[HSE06] Ni2Ge(BO3)2(0001) slab (space group R-3, rhombohedral), terminated by half a layer of Ge over BO3, from the bulk band edges: CBM depth below vacuum = 2.11 eV
[HSE06] K4Ge(P2S6)2(110) slab (space group C2/c, monoclinic), terminated by S over K and 2 S, from the bulk band edges: CBM depth below vacuum = 2.81 eV